CrMnAs (P4/nmm) was studied in PBEsol+DMFT, where its largest lasting moment of a d shell in the paramagnet equals 2.486 μB and its largest instantaneous moment of a d shell equals 2.981 μB.
Li substituting for Ag in Pd5Au4Ag2 (P-1) (1 in 6) was studied in DFT-PBEsol, where its substitution energy equals -0.96 eV.
Within DFT-PBEsol, Ir on the Pt site (Ir_Pt) (next to 2 Ga and 10 Pt) in Pt₈Ga (I4/mmm) (1 in 24) (remark: doubtful) is found to have a substitution energy of 0.50 eV.
The (101̄0) surface plane of Ca₂CuAl₃ (P6₃/mmc) (4.8 Å film) was studied in DFT-r2SCAN, where its work function equals 3.16 eV.
Within HSEsol, Mn on the Ir site (Mn_Ir) in Ca₂IrInN (P4/mmm) (1 in 6) (remark: doubtful) is found to have a net spin moment of the cell of 3.955 μB.
The (11-20) surface of PrAlH6 (R-3m) (6.3 Å film) was studied in DFT-HSE06, where its net moment equals 0.25 μB/atom.
Within DFT-HSE06, Ge on the Sb site (Ge_Sb) (site 1 of 4) in Al₇P₂AsSb₄ (R3m) (1 in 16) (remark: doubtful) is found to have a net spin moment of the cell of 0.000 μB and a largest spin moment on one atom of 0.000 μB.
Cr on the Fe site (Cr_Fe) in Fe₃Ga (Pm3̄n) (1 in 24) was studied in DFT-PBEsol (remark: doubtful), where its density of states within about 0.4 eV of the Fermi level equals 0.769 states/eV per atom, its spin polarisation near the Fermi level equals -7.16 %, its net spin moment of the cell equals 46.43 μB and its largest spin moment on one atom equals 2.306 μB.
Within DFT-r2SCAN, EuCdSn (P6₃mc) is found to have a theoretical band gap of 0.00 eV.
AgHg₂InSeS₃ (Cm) was studied in PET-MAD-S 1.6 (machine-learned potential), where its volume equals 26.1 Å³/atom.
Within DFT-PBEsol, neutral antisite Sc on the Hf sublattice (Sc_Hf) in Sc₂Hf₂N₃ (P1̄) (28-atom cell, from the pure elements) is found to have a defect formation energy of -0.28 eV.
Within HISS, the (10-10) surface of MnGe (P6/mmm) (15.9 Å film) (remark: doubtful: it includes the strain energy of another functional's geometry) is found to have a surface energy of 0.54 J/m2.
K₂MnReF₁₂ (R3̄m) was studied in SevenNet-0 (machine-learned potential), where its elastic Debye temperature equals 154.6 K.
Within DFT-HSE06, TiNbIr2Co2 (Amm2) is found to have a density of states within about 0.4 eV of the Fermi level of 0.455 states/eV per atom.
Within DFT-r2SCAN, the (1 0 0) surface plane of Na₂PtS₂ (Immm) (10.6 Å film) is found to have a mean distance to the nearest neighbour of 2.497 Å, a distance between the film's outermost nuclei of 8.777 Å and a shortest distance between two atoms of 2.237 Å.
Within r²SCAN+SOC, Zr6BI12 (R-3) is found to have a density of states within about 0.4 eV of the Fermi level of 0.169 states/eV per atom.